Calculated properties

| formula | theory | interfacial energy γ [J m⁻²] |
|---|---|---|
| Pt5Ga3 on top of β-Ga2O3(100) | DFT-r2SCAN | 1.33 |
| Bi on Ge(001) | DFT-r2SCAN | 0.49 |
| PtCoO2 on top of ZnS(110) | DFT-r2SCAN | -0.71 |
| Sr5Si3 on top of Si(001), with Se segregated at the interface | DFT-r2SCAN | -0.48 |
| Er3Si5 on top of 6H-SiC(000-1) | DFT-r2SCAN | 1.22 |
| ZrRu on top of 4H-SiC(000-1) | DFT-r2SCAN | 2.17 |
| TaPd2 on top of AlGaN2(10-10) | DFT-r2SCAN | 1.58 |
| YAs on AlGaN2(0001) | DFT-r2SCAN | 1.38 |
| ScPd3 on AlN(000-1) | DFT-r2SCAN | 1.71 |
| TaSn2 on top of 4H-SiC(000-1) | DFT-r2SCAN | 1.88 |
| WGe2 on CdSe(0001) | DFT-r2SCAN | 1.00 |
| YCu5 on top of GaN(000-1) | DFT-r2SCAN | 1.16 |
| Y5Si3 on top of AlP(001) | DFT-r2SCAN | -0.12 |
| Ni2Si on top of AlP(001) | DFT-r2SCAN | 1.48 |
| IrGa on GaSb(001) | DFT-r2SCAN | 0.54 |
| La on top of InP(110) | DFT-r2SCAN | -3.66 |
| Zr3Cu4Si2 on top of diamond(001) | DFT-r2SCAN | 3.86 |
| Pd5In3 on top of Ge(110) | DFT-r2SCAN | 0.42 |
| RhSi on top of Si(111), with C segregated at the interface | DFT-r2SCAN | 1.22 |
| V3Ir on top of 3C-SiC(001) | DFT-r2SCAN | 2.19 |
| Nb3Os on top of 4H-SiC(0001) | DFT-r2SCAN | 1.71 |
| HfNi2Ga on c-BN(001) | DFT-r2SCAN | 3.74 |
| CuS on top of AlN(0001) | DFT-r2SCAN | 1.88 |
| Ni3B on top of GaAs(001) | DFT-r2SCAN | 1.11 |
| ZrPt3 on top of β-Ga2O3(001) | DFT-r2SCAN | 1.44 |
| VAu2 on GaP(001) | DFT-r2SCAN | 0.80 |
| ScAl3 on diamond(110) | DFT-r2SCAN | 3.04 |
| CoSi2 on top of Cd2SeTe(001) | DFT-r2SCAN | 1.29 |
| Pb on top of InGaP2(001) | DFT-r2SCAN | 0.58 |
| Ta on top of Ga2AsP(110) | DFT-r2SCAN | -0.14 |
| NbTe2 on β-Ga2O3(001) | DFT-r2SCAN | 1.11 |
| Pd3P on top of O-terminated diamond(110) | DFT-r2SCAN | 1.64 |